{"formula": "bare Ru(0001)", "case": "surface Ru atom (bonded to H and 9 Ru; level with the adsorbate-free surface's top heavy atom; one of 2 alike) beside reacted SiH2(NHtBu)2 (split into C8H21N2Si (on Ru) and H (on Ru)), coverage 0.63 per nm²", "xc": "PBEsol ΔSCF on r2SCAN+rVV10 geometries", "remark": "its lab check passed, but had no case like this; other products may be lower", "Ru 3d5/2 core-level binding energy relative to E_F (calibrated against one experimental peak) [eV]": 279.68, "E_B(Ru 3d5/2) − E_B(substrate Ru 3d5/2) [eV]": -0.31}
{"formula": "clean (110) surface of RuAl", "case": "surface Ru atom (bonded to 6 Al and 4 Ru, and to Cl of the adsorbate; 0.1 Å above the adsorbate-free surface's top heavy atom; one of 2 alike) beside reacted AlCl3 (split into AlCl2 (on Ru) and Cl (on Al and Ru)), adsorption density 1.00 nm⁻²", "xc": "RPBE ΔSCF on r2SCAN+rVV10 geometries", "remark": "its lab check passed, but had no case like this; its calibration, in a metal, may not carry over; other products may be lower", "Ru 3d5/2 core-level binding energy relative to E_F (calibrated against one experimental peak) [eV]": 278.66}